First-principles data

- HF* → F* + H* on CO-precovered Ru(0001) (3.9 CO/nm²), cell cross-section 1.02 nm^2: rev-vdW-DF2 F-H distance in the transition state (breaking bond) 1.33 Å, magnitude of the transition state's imaginary frequency (rigid slab) 755 cm-1, net Bader charge on the adsorbate in the transition state -0.37 e, zero-point correction to the forward barrier -0.18 eV
- HF* → F* + H* on F-precovered Rh(111) (13.9 F atoms/nm²), cell cross-section 1.01 nm^2: rev-vdW-DF2 F-H distance in the transition state (breaking bond) 1.63 Å, magnitude of the transition state's imaginary frequency (rigid slab) 167 cm-1, net Bader charge on the adsorbate in the transition state -0.31 e, zero-point correction to the forward barrier -0.13 eV